hybrid DFT (HSE06) gives cesium tetrabromothallate (CsTlBr4) (space group P21/c) a calculated minimum vertical gap between the valence and conduction bands of 2.84 eV. BEEF-vdW predicts that TaReO6 (space group P21) has a calculated minimum vertical gap between the valence and conduction bands of 1.08 eV.